Computed values

Calculations on a neutral tin vacancy (V_Sn) in C15b Laves phase MgCu4Sn (under tin-rich conditions) with r2SCAN (remark: ends as Mg on Sn's site beside a vacancy of Mg) yield a change in net magnetisation of 0.0 μB.